DFT results

We ran r2SCAN ΔSCF on r2SCAN+rVV10 geometries on a Sb atom (in Cl2Sb; bonded to 2 Cl, and to O of the surface) of the adsorbed product of the step O-H* + SbCl3 → O-SbCl2* + HCl on α-cristobalite SiO2(101) with 4.9 single silanols per nm² (coverage 0.61 per nm²) (remark: its lab check passed, but had no case like this; its calibration, in a metal, may not carry over; the product may have lower forms; less sure, as electrons probably drifted into a level that the hole pulls down) and found that its Sb 3d5/2 core-level binding energy (CLBE, from the surface's pre-adsorption vacuum level, aligned to one measured peak) is 536.63 eV.